First-principles data

* orthorhombic Al1 La2 Ni2 (Immm): SevenNet-l3i5 (machine-learned potential) G_VRH 16.48 GPa, VRH Young's modulus 45.94 GPa, isotropic Poisson ratio (VRH) 0.394, longitudinal sound velocity vl (polycrystalline) 3.764 km/s, S-wave velocity of the polycrystalline material 1.573 km/s, θD^el 191.8 K
* monoclinic Ca1 Nb1 O6 Ta1 (Cm): AM05 electron effective mass m* 1.40 m_0
* cubic F6 Fe1 Ta1 (Fm-3m): HLE17 net magnetization 0.37 μB/atom
* hexagonal B1 Ru1 (P6₃/mmc): LDA density of states within about 0.2 eV of the Fermi energy 0.244 states/eV per atom, mean Fermi velocity ⟨vF⟩ 6.926 10⁵ m/s, relative energy E_rel (reference: P-6m2 structure) 81.08 meV/atom